Computed values

* rhombohedral ordered Sn1.5Ge1.5N4 in R3, no. 146: PET-OMat-S (machine-learned potential) volume per atom 14 Å³/atom
* D8m pentatungsten trisilicide, +2% uniaxial strain parallel to [001]: LDA volume per atom 14 Å³/atom
* cubic SnS2 (stannic sulfide) in Fd-3m, no. 227, -1% uniaxial strain parallel to [110]: r2SCAN volume per atom 24 Å³/atom
* orthorhombic Co7Ni in Pmm2, no. 25, biaxially strained by +0.75% in the (001) plane: r2SCAN volume per atom 11 Å³/atom